When orthorhombic europium(II) tetraborate (space group Pmn2₁) is calculated with DFT-r2SCAN, the mean electron effective mass is 1.50 m_e.